When Hf<sub>6</sub>Nb<sub>2</sub>Mn<sub>11</sub> in P-6m2 is calculated with r2SCAN+DMFT at 600 K with a fixed double counting, the percentage of magnetic-ion-derived states at the poorer edge of the DMFT gap E<sub>g</sub>, reported as 0 if E<sub>g</sub> is zero or set by a wide band is 0.00 %. When Y<sub>2</sub>Fe<sub>2</sub>CoIr in C2/m (double counting: fixed, kelvin: 600) is calculated with PBEsol+DMFT at 600 K with a fixed double counting, the percentage of magnetic-ion-derived states at the poorer edge of the DMFT gap E<sub>g</sub>, reported as 0 if E<sub>g</sub> is zero or set by a wide band is 0.00 %.